Simulation summary

Compound & System & Functional & ECN of Ta & Mean Ta bond length [Å] & ECN of O & Mean O bond length [Å] \\
\hline
tetragonal (P42/nmc) Hf0.5Zr0.5O2 co-doped with 6.25 at.% Sc and 6.25 at.% Ta (cation basis) & stress-free, Hf14Zr14Sc2Ta2O64 SQS supercell, one configuration & r2SCAN+rVV10 & 5.7 & 2.004 & 3.2 & 2.131 \\